Simulation summary

CuAlSnSe4 (I-4)
functional: HSE06 + spin-orbit coupling
S (undoped, 900 K): -440 μV/K

Ag2CdSnTe3S (Cm)
functional: r2SCAN+rVV10
Ag root mean square displacement (1D RMSD) at 0 K: 0.057 angstrom
Cd root mean square displacement (1D RMSD) at 0 K: 0.050 angstrom
Sn root mean square displacement (1D RMSD) at 0 K: 0.042 angstrom
Te root mean square displacement (1D RMSD) at 0 K: 0.044 angstrom
S root mean square displacement (1D RMSD) at 0 K: 0.056 angstrom

MgZn2O3 (Cc), at 600 K
functional: r²SCAN
upper cut-off frequency enclosing 50% of the integrated spectral thermal conductivity κ(ω): 69 cm^-1
upper cut-off frequency enclosing 90% of the integrated spectral thermal conductivity κ(ω): 129 cm^-1

magnesium zinc tungsten nitride (Mg2ZnWN4) (I-42m), electrons
functional: r2SCAN + spin-orbit coupling
Seebeck coefficient (1e+18 cm⁻³ doping, 900 K): -606 μV/K
Seebeck coefficient (1e+19 cm⁻³ doping, 900 K): -408 μV/K
Seebeck coefficient (1e+20 cm⁻³ doping, 900 K): -216 μV/K
Seebeck coefficient (1e+21 cm⁻³ doping, 900 K): -69 μV/K

magnesium manganese titanium sulfide (MgMnTiS4) (Imma)
functional: r²SCAN
Mg root mean square displacement (1D RMSD) at 0 K: 0.059 angstrom
Mn root mean square displacement (1D RMSD) at 0 K: 0.052 angstrom
Ti root mean square displacement (1D RMSD) at 0 K: 0.053 angstrom
S root mean square displacement (1D RMSD) at 0 K: 0.053 angstrom

barium strontium sulfide (BaSr2S3) (P-3m1), 300 K
functional: r2SCAN+rVV10
3rd-order/2nd-order force ratio in percent for thermal displacements with classical statistics: 19
percent 4-phonon contribution to τ⁻¹ of heat-carrying phonons: 7
100 × κC/(κP + κC): 2

barium tantalum oxide (Ba2Ta2O7) (Cmcm)
functional: r²SCAN
mean atomic volume: 15 Å3/atom

ordered Cd0.25Zn0.75O (P3m1)
functional: r2SCAN + spin-orbit coupling
remark: The undoped crystal's own electrons and holes change the coefficient by 10 μV/K or more up to 10¹⁸ per cm³ at 600 K and up to 10¹⁹ at 900 K, and the second set's often at heavier doping and lower temperature too. Those values, of which some even have their sign reversed, hang on the gap, and on giving electrons and holes the same relaxation time. r2SCAN usually makes a gap too narrow. HSE06 gives these bands a gap of 1.70 eV
number density of carriers of each sign without doping at 600 K: 1.7e+17 per cm³
number density of carriers of each sign without doping at 900 K: 2.1e+18 per cm³

Li2Nb4O11 (C2/c), holes
functional: HSE06 + spin-orbit coupling
Seebeck coefficient (1e+18 cm⁻³ doping, 600 K): 760 μV/K
Seebeck coefficient (1e+19 cm⁻³ doping, 600 K): 562 μV/K
Seebeck coefficient (1e+20 cm⁻³ doping, 600 K): 367 μV/K
Seebeck coefficient (1e+21 cm⁻³ doping, 600 K): 187 μV/K

kesterite copper magnesium tin selenide
functional: r2SCAN + spin-orbit coupling
remark: The undoped crystal's own electrons and holes change the coefficient by 10 μV/K or more up to 10¹⁸ per cm³ at 300 K, up to 10¹⁹ at 600 K and up to 10²⁰ at 900 K, and the second set's often at heavier doping and lower temperature too. Those values, of which some even have their sign reversed, hang on the gap, and on giving electrons and holes the same relaxation time. r2SCAN usually makes a gap too narrow. HSE06 gives these bands a gap of 0.93 eV
intrinsic σ/τ along the a axis at 300 K: 0.015 ×10¹⁸ per Ω m s
intrinsic σ/τ along the a axis at 600 K: 0.38 ×10¹⁸ per Ω m s
intrinsic σ/τ along the a axis at 900 K: 1.4 ×10¹⁸ per Ω m s
relaxation-time-normalized electrical conductivity of the undoped crystal parallel to the c axis at 300 K: 0.014 ×10¹⁸ per Ω m s
relaxation-time-normalized electrical conductivity of the undoped crystal parallel to the c axis at 600 K: 0.36 ×10¹⁸ per Ω m s
relaxation-time-normalized electrical conductivity of the undoped crystal parallel to the c axis at 900 K: 1.2 ×10¹⁸ per Ω m s

KNdGeS4 (P21)
functional: r2SCAN and r2SCAN+rVV10
remark: signs depend on the cell's orientation
EO coefficient r22: -3.11 pm/V
EO coefficient r32: 1.29 pm/V
EO coefficient r12: 0.96 pm/V
EO coefficient r52: -0.79 pm/V
EO coefficient r43: 0.56 pm/V
EO coefficient r61: 0.38 pm/V

ZnInGaO4 (R3m)
functional: r²SCAN
remark: signs depend on the cell's orientation
piezo coefficient d15: 3.3 pC/N
piezo coefficient d22: 1.5 pC/N
piezo coefficient d31: 2.0 pC/N
piezo coefficient d33: -4.3 pC/N

NbS2Br2 (P-1), 300 K
functional: r2SCAN+rVV10
phonon thermal conductivity: 4.9 W/(m·K)
phonon thermal conductivity of the isotopically pure crystal: 4.9 W/(m·K)
lattice thermal conductivity κL for 100 nm grains: 3.2 W/(m·K)
thermal diffusivity due to phonons: 3.2 mm²/s
volumetric heat capacity at constant volume: 1.52 MJ/(m³ K)
anharmonic phonon line width in % of frequency (heat-capacity-weighted average): 1.1

indium aluminum chromium oxide (In2AlCrO6) (R3)
functional: r2SCAN+U
remark: without LO-TO splitting
ω_max(Γ): 682 cm^-1

Sr2Pt3O8 (C2/m), holes
functional: r2SCAN + spin-orbit coupling
remark: The undoped crystal's own electrons and holes change the coefficient by 10 μV/K or more up to 10¹⁸ per cm³ at 900 K, and the second set's often at heavier doping and lower temperature too. Those values hang on the gap, and on giving electrons and holes the same relaxation time. r2SCAN usually makes a gap too narrow. HSE06 gives these bands a gap of 2.90 eV
Seebeck coefficient (1e+18 cm⁻³ doping, 300 K): 686 μV/K
Seebeck coefficient (1e+19 cm⁻³ doping, 300 K): 488 μV/K
Seebeck coefficient (1e+20 cm⁻³ doping, 300 K): 290 μV/K
Seebeck coefficient (1e+21 cm⁻³ doping, 300 K): 103 μV/K

calcium manganese tungsten nitride (Ca2MnWN4) (Pmn21)
functional: r²SCAN
constant-volume specific heat capacity at 298 K: 0.408 J/(g K)

Co6GaAl5 (Cmmm)
functional: r²SCAN
vibrational Helmholtz free energy at 50 K: 50 meV per atom
vibrational Helmholtz free energy at 100 K: 49 meV per atom
vibrational Helmholtz free energy at 200 K: 40 meV per atom
vibrational Helmholtz free energy at 298 K: 21 meV per atom
vibrational Helmholtz free energy at 600 K: -74 meV per atom
vibrational Helmholtz free energy at 1000 K: -258 meV per atom

LiCaPO4 (lithium calcium orthophosphate) (P31c)
functional: r²SCAN
ν of the strongest IR band: 981 cm^-1
intensity of the strongest infrared line: 778 km/mol
sum of infrared (IR) band intensities: 4135 km/mol
max. polar LO freq.: 1143 cm^-1

BaSnN2 (I-42d)
functional: r²SCAN
remark: signs depend on the cell's orientation
piezoelectric coefficient e14: 0.40 C/m²
piezoelectric coefficient e36: 1.71 C/m²

YCaAsSe (R3m)
functional: r2SCAN and r2SCAN+rVV10
refractive index for light polarized perpendicular to the c axis: 2.944
n (E ∥ c): 2.738

cotunnite-type lead dibromide (Pnma), holes
functional: r2SCAN + spin-orbit coupling
Seebeck coefficient (1e+18 cm⁻³ doping, 900 K): 848 μV/K
Seebeck coefficient (1e+19 cm⁻³ doping, 900 K): 649 μV/K
Seebeck coefficient (1e+20 cm⁻³ doping, 900 K): 451 μV/K
Seebeck coefficient (1e+21 cm⁻³ doping, 900 K): 252 μV/K

epsilon-bismuth trioxide (Pccn)
functional: r²SCAN
mean energy of the longitudinal polar phonons: 40 meV

PbO2 (lead(IV) oxide) (Pnma), holes
functional: r2SCAN + spin-orbit coupling
remark: The undoped crystal's own electrons and holes change the coefficient by 10 μV/K or more up to 10²¹ per cm³ at 300 K, up to 10²¹ at 600 K and up to 10²¹ at 900 K, and the second set's often at heavier doping and lower temperature too. Those values, of which some even have their sign reversed, hang on the overlap, and on giving electrons and holes the same relaxation time. r2SCAN can close a real gap. HSE06 gives these bands a gap of 0.50 eV
Seebeck coefficient (1e+18 cm⁻³ doping, 300 K): -35 μV/K
Seebeck coefficient (1e+19 cm⁻³ doping, 300 K): -28 μV/K
Seebeck coefficient (1e+20 cm⁻³ doping, 300 K): 43 μV/K
Seebeck coefficient (1e+21 cm⁻³ doping, 300 K): 133 μV/K

ZnCa2SbN (P4/mmm), electrons
functional: r2SCAN + spin-orbit coupling
remark: The undoped crystal's own electrons and holes change the coefficient by 10 μV/K or more up to 10²⁰ per cm³ at 300 K, up to 10²⁰ at 600 K and up to 10²¹ at 900 K, and the second set's often at heavier doping and lower temperature too. Those values, of which some even have their sign reversed, hang on the overlap, and on giving electrons and holes the same relaxation time. r2SCAN can close a real gap. HSE06 gives these bands no gap
(S²σ/τ)_max at T = 300 K: 4.8 ×10¹⁰ W/(m K² s)
(S²σ/τ)_max at T = 600 K: 12 ×10¹⁰ W/(m K² s)
(S²σ/τ)_max at T = 900 K: 16 ×10¹⁰ W/(m K² s)

CuBSeS (Cc), holes
functional: PBEsol on HSE06 bands + spin-orbit coupling
remark: Along at least one direction, the mobility isn't converged; The power factor isn't converged with the carriers' mesh of wavevectors
effective density of states (300 K): 1.2 ×10¹⁹ per cm³
modeled Seebeck coefficient at a carrier concentration of 1 × 10¹⁸ cm⁻³ and 300 K: 380 μV/K
modeled (S²σ)_max at 300 K: 34 μW/(cm K²)
high-frequency relative permittivity: 7.90
static relative permittivity: 9.0
maximum phonon energy: 81 meV

Nb7B6C3 (Cmmm)
functional: r²SCAN
enthalpy of formation: -0.8 eV per atom

Na3YC3O9 (Ama2)
functional: r²SCAN
remark: signs depend on the cell's orientation
EO coefficient r33: -3.28 pm/V
EO coefficient r13: 0.56 pm/V
EO coefficient r51: 0.54 pm/V
EO coefficient r42: -0.36 pm/V
EO coefficient r23: -0.34 pm/V

calcium magnesium bismuth arsenide (CaMg2BiAs) (P3m1)
functional: r2SCAN+rVV10
maximum phonon frequency: 307 cm^-1
highest long-wavelength LO phonon frequency ωLO: 281 cm^-1
DOS-weighted average phonon frequency ωav: 163 cm^-1
ΘD from the first moment of the phonon DOS: 313 K
largest gap in the phonon spectrum: 0 cm^-1
zero-point energy (ZPE): 30.3 meV per atom

ZrS2 (zirconium(IV) sulfide) (R-3m)
functional: r2SCAN + spin-orbit coupling
remark: The undoped crystal's own electrons and holes change the coefficient by 10 μV/K or more up to 10¹⁸ per cm³ at 900 K, and the second set's often at heavier doping and lower temperature too. Those values hang on the gap, and on giving electrons and holes the same relaxation time. r2SCAN usually makes a gap too narrow. HSE06 gives these bands a gap of 1.62 eV
intrinsic σ/τ along the a axis at 600 K: 0.00023 ×10¹⁸ per Ω m s
intrinsic σ/τ along the a axis at 900 K: 0.017 ×10¹⁸ per Ω m s
relaxation-time-normalized electrical conductivity of the undoped crystal parallel to the c axis at 600 K: 0.00027 ×10¹⁸ per Ω m s
relaxation-time-normalized electrical conductivity of the undoped crystal parallel to the c axis at 900 K: 0.016 ×10¹⁸ per Ω m s

Er-Mg-Ru compound Er2Mg3Ru (P4/mmm)
functional: r²SCAN
ρa(300 K): 9.5 μΩ-cm
resistivity parallel to c at 300 K: 9.7 μΩ-cm

MgWO4 (magnesium tungsten oxide) (P2/c)
functional: r²SCAN
temperature coefficient of the valence band edge at 300 K (fixed lattice): 0.33 meV/K
zero-point shift ΔE_VBM without lattice expansion: 289 meV
VB edge energy shift ΔEv at 300 K excluding lattice expansion: 336 meV

AlYGeO5 (Pbam)
functional: r²SCAN
remark: without LO-TO splitting
ω_max(Γ): 885 cm^-1